Computed values

Mn2Pd5Zn (No. 55) by r2SCAN → number of electrons in occupied 3d states per Mn atom 5.4, centroid of the occupied Mn 3d PDOS (EF = 0) -3.02 eV, number of electrons in occupied 4d states per Pd atom 9.5, centroid of the occupied Pd 4d PDOS (EF = 0) -2.81 eV, number of electrons in occupied 3d states per Zn atom 10, centroid of the occupied Zn 3d PDOS (EF = 0) -7.05 eV